Q: What does HSE06 give for an N dangling bond (backed by two Si) near the interface of Si₂N₂O on Si(001) (4.6 Å into the amorphous Si2N2O from interface 1, total charge 0, reaction: N• + H2 → N-H + H) (remark: one path at one site in one model; not checked against measurements)?
A: The energy of the transition state relative to the final state is 0.52 eV.

Q: What does BEEF-vdW on rescaled rev-vdW-DF2 geometries give for I in place of one Si atom 0.6 Å below the Co/Si-terminated CoSi(100) surface (I relaxes off the site) (remark: the same calculation in rev-vdW-DF2 missed its lab check on pure metals; the clean slab may be magnetic)?
A: The formation energy of substitutional I on the Si site relative to HI(g) − 1/2 H₂(g) and Si(s) is 0.61 eV.

Q: What does detailed balance with unit sticking on optB88-vdW//rev-vdW-DF2 give for Ru(CH2CHCHCH2)(PhEt) adsorbed on Ru(10-15) (PhEt: ethylbenzene) (remark: the same calculation in rev-vdW-DF2 missed its lab check on binding energies)?
A: The log10 of the rate constant for desorption in s⁻¹ at 200 °C is -30.5, the log10 of the rate constant for desorption in s⁻¹ at 300 °C is -22.2 and the log10 of the rate constant for desorption in s⁻¹ at 400 °C is -16.4.

Task: estimate the PBEsol result for the band of the antisymmetric Si-O stretch of OH bonded to Si (mixed with the bend of OH bonded to Si; motion of the slab's own bonds; one mode per cell) at the reacting site before the step O-H* + SiMe3Cl → O-SiMe3* + HCl on amorphous SiO₂ surface model (OH coverage = 4.1 nm⁻²) (simulation cell of 1.5 nm²) (remark: such values missed their lab check in r2SCAN+rVV10; one small patch, and a learned potential made the glass).
Answer: harmonic frequency ω 1019 cm^-1

Q: What does r²SCAN-D4//ωB97X-D3(BJ) give for the electron-induced heterolytic cleavage TiF₃(OH) → TiF₂(OH)⁺ + F⁻ in the gas phase (remark: not checked against measurements)?
A: The minimum energy thermochemically required for the reaction at 0 K is 11.06 eV.

Q: What does r²SCAN give for a Ga atom (bonded to 4 O at 1.83 to 1.89 Å) in amorphous gallium zinc oxide with an atomic Ga:Zn ratio of 1:2 (pristine structure from quench run 1) (remark: such values missed their lab check; a learned potential made the glass)?
A: The nuclear quadrupole coupling constant C_Q of ⁷¹Ga is 16.3 MHz and the η (EFG) is 0.83.

Q: What does r²SCAN give for the (22-41) twin boundary of MoP in its WC-type structure (remark: not checked against measurements)?
A: The work of separation relative to the crystal's relaxed free surfaces is 3.16 J/m2 and the work of cohesion of the perfect crystal across the grain-boundary planes is 5.04 J/m2.

Q: What does transition-state theory on RPBE//r²SCAN+rVV10 give for the etch step CH2F2(g) → CH2F (on 1 Hf and 1 O) + F (on 1 Hf) (CH2F2 breaking its C-F bond) on bare (-111) surface of monoclinic HfO₂ (cell area 1.31 nm²) (remark: not checked against measurements)?
A: The log10 of the reaction rate per free site (s⁻¹) from the gas at 1 Torr and 25 °C is -19.9, the log10 of the reaction rate per free site (s⁻¹) from the gas at 1 Torr and 250 °C is -10.8 and the log10 of the reaction rate per free site (s⁻¹) from the gas at 1 Torr and 600 °C is -5.8.

Task: estimate the r²SCAN result for wurtzite AlN with Ca on 8.33% of the cation sites and Zr on 8.33% of the cation sites ((0001) film at +1% biaxial strain, one quasi-random Al40Ca4Zr4N48 cell) (remark: the same calculation in r2SCAN+rVV10 missed its lab check).
Answer: kt^2 11.8 %

Task: estimate the ωB97M-V/C-PCM//B3LYP-D4 result for the aqueous cleavage of the Si-O bond of Si(OH)2-O in the ring Si(OH)2O(Si(OH)2O)3 (a cluster model of SiO2) by HF2⁻ (extra explicit waters: 3, etchant: 1 M, mechanism: associative, path: alternative to the lowest found) (remark: this method missed its lab check).
Answer: Gibbs free energy barrier at 25 °C (largest rise from the reactants or any preceding minimum) 53.6 kJ/mol

Task: estimate the r²SCAN with semicore states result for an In atom (bonded to 6 O at 2.03 to 2.46 Å) in amorphous oxide with a metal composition of In:Ga:Zn = 3:1:1 (pristine structure from quench run 1) (remark: such values missed their lab check, which had only other elements; a learned potential made the glass; the sign means little, as η is near 1).
Answer: indium-115 quadrupolar coupling C_Q -312 MHz

Q: What does HSE06 + Boltzmann transport with a constant mean free path give for CaHg₂ (P6/mmm) (at the r2SCAN equilibrium geometry) (remark: the same calculation in r2SCAN missed its lab check)?
A: The ordinary RH at 295 K (H ∥ a, low-field limit, negative if electron-like) is 0.459 ×10⁻¹⁰ m³/C, the initial slope dρ_H/dB of the ordinary Hall resistivity at 295 K for B ∥ c (negative if electron-like) is 7.98 ×10⁻¹⁰ m³/C and the ordinary Hall effect (OHE) coefficient averaged over orientations at 295 K (weak field, negative for electrons) is 2.96 ×10⁻¹⁰ m³/C.

Q: What does r²SCAN+rVV10 give for wurtzite AlN co-doped with Mg (25% of cation sites) and Zr (25% of cation sites) (no applied stress, one SQS realization with cell contents Al₂₄Mg₁₂Zr₁₂N₄₈) (remark: this method missed its lab check)?
A: The kt^2 is 30.7 %.

Task: estimate the r²SCAN-D4/SMD//B3LYP-D4 with 12 explicit outer waters result for the aqueous half-reaction [RuO3(OH)(H2O)] + e⁻ ⇌ [RuO3(OH)(H2O)]⁻ (remark: the method's mean absolute error on like measurements is 0.30 V; spin-contaminated).
Answer: standard reduction potential vs. SHE 1.13 V

Task: estimate the B2GP-PLYP-D3(BJ)//ωB97X-D3(BJ) result for the electron-induced heterolytic cleavage COCl₂ → CCl₂⁺ + O⁻ in the gas phase (remark: not checked against measurements).
Answer: minimum energy thermochemically required for the reaction at 0 K 14.83 eV

Task: estimate the CCSD(T)//PBE0-D3(BJ) result for the gas-phase reaction SnF4 + H2O → SnF3(OH) + HF (remark: not checked against measurements).
Answer: 298 K reaction enthalpy 11.9 kJ/mol